{"formula": "a-Si4O5N2", "case": "one Kr atom, lowest-energy site in one cell, centered 3.17 Å from the nearest atom of the pristine glass, shortest contact Kr–O 3.21 Å", "xc": "PBE0-D3(BJ) on r2SCAN+rVV10 geometries", "remark": "not checked against measurements; a learned potential made the glass", "energy of solution from the gas phase (negative if energetically favourable) [eV]": -0.27}